| formula | space group | system | method | result | measured |
|---|---|---|---|---|---|
| SrAgO<sub>2</sub> | P4/mmm, #123 | uniaxial strain ∥ [001]: +1.6% | HSE | near-Fermi-level density of states (DOS, window half-width ≈ 0.2 eV) 0.124 states/eV per atom; elastic strain energy 1.543 meV atom⁻¹; uniaxial stress (+ tensile, − compressive) 2.123 GPa | - |
| CuNbO<sub>3</sub> | C2/m, #12 | ε<sub>biax</sub> = +2% in the (001) plane | r²SCAN | calculated VBM–CBM gap 1.15 eV | unstrained CuNbO3 (C2/m): band gap = 2.0 eV (approximate value) |